Within DFT-r2SCAN, half-Heusler TiCoAs (space group F-43m) is found to have a largest shear thickness coupling k2 of 1.7 %, a largest clamped film e31f of 0.72 C/m² and a largest harvesting figure of 2.1 GPa.
Ti2RuPdSb2 (space group I-42d) was studied in DFT-r2SCAN, where its largest shear thickness coupling k2 equals 6.8 %, its largest clamped film e31f equals 1.30 C/m² and its largest harvesting figure equals 6.2 GPa.
Ag5CuF8 (space group I-4, No. 82) was studied in r2SCAN and HSE06, where its largest shear thickness coupling k2 equals 2.2 %, its largest clamped film e31f equals 0.53 C/m² and its largest harvesting figure equals 1.2 GPa.
Y3WO6(BO3) (space group P63) was studied in DFT-r2SCAN, where its largest shear thickness coupling k2 equals 5.1 %, its largest clamped film e31f equals 0.72 C/m² and its largest harvesting figure equals 3.8 GPa.